GGA-PBEsol predicts that Co2 Cu1 Hf4 (R-3m, no. 166) has a formation energy of -0.19 eV per atom.
HSE gives Ba1 O8 V2 Zr1 (P-3m1, no. 164) (remark: doubtful: it includes the strain energy of another functional's geometry) a formation energy of -3.00 eV per atom.